AuAgSn2 intermetallic in P21/m, no. 11 by HSEsol -> density of states within about 0.2 eV of the Fermi level 0.369 states/eV per atom
Hf5TiC3N3 in P3m1, no. 156, B_{N} (site 2 of 3), 1 out of 9 by r2SCAN -> lattice constant a 3.225 Å, lattice constant c 15.76 Å, mean distance from the doped site to its 6 nearest neighbours 2.304 Å, change in volume per atom 1.042 %